Calculated properties

Sn$_4$Ca$_3$SrO$_{12}$ (space group Pm, monoclinic) / DFT-r2SCAN / electron effective mass: 0.41 electron masses
PaIO$_6$ (space group R-3, rhombohedral) / DFT-r2SCAN / energy above hull: 2 meV/atom / cohesive energy: 4.87 eV/atom / density: 6.20 g/cm³ / formation energy with spin-orbit coupling: -1.785 eV/atom
Bi$_2$Ba$_3$Te$_2$S$_4$ (space group R-3m, rhombohedral) / r²SCAN+rVV10 shifted to the HSE06 gap / refractive index at 589 nm (across c): 4.29 / refractive index at 589 nm (along c): 3.39
MnNbSi (space group Pnma, orthorhombic) / DFT-r2SCAN / states at the Fermi level per eV per atom of its element (Nb 4d): 0.36 / states at the Fermi level per eV per atom of its element (Mn 3d): 0.42 / states at the Fermi level per eV per atom of its element (Si 3p): 0.052
Ni$_2$MnCr (space group I4/mmm, tetragonal) / DFT-r2SCAN / largest spin moment within a sphere: 3.47 μB
In$_2$ScNaBr$_6$ (space group R3, rhombohedral) / DFT-HSE06 / calculated band gap: 3.53 eV
tantalum nickel selenide (space group Cmcm, orthorhombic) / r²SCAN+rVV10 / reflectance (450 nm): 34 % / reflectance (550 nm): 38 % / reflectance (633 nm): 38 % / reflectance (650 nm): 38 %
V$_{12}$Si$_3$P (space group Pmmm, orthorhombic) / DFT-r2SCAN / volume: 12.6 Å³ per atom
CoTiY (space group P4/nmm, tetragonal) / DFT-r2SCAN / plasma frequency: 3.53 eV / rms Fermi velocity: 2.58 ×10⁵ m/s / resistivity times mean free path: 10.7 ×10⁻¹⁶ Ω m² / lowest plasma frequency: 3.29 eV / highest plasma frequency: 3.64 eV / resistivity times mean free path along best axis: 10.2 ×10⁻¹⁶ Ω m²
Tl$_5$Lu$_3$ (space group Cmcm, orthorhombic) / DFT-r2SCAN / interband ε2 (0.5 eV): 95 / interband ε2 (0.75 eV): 62 / interband ε2 (1 eV): 51 / interband ε2 (1.25 eV): 43 / interband ε2 (1.5 eV): 34 / interband ε2 (2 eV): 22
V2NiGa (space group P4/mmm) / DFT-r2SCAN / interband ε2 (3 eV): 18 / interband ε2 (5 eV): 11
Au$_7$Pd$_2$Mg$_2$ (space group Immm, orthorhombic) / DFT-r2SCAN / permittivity at 633 nm (ε1): -7.5 / permittivity at 633 nm (ε2): 15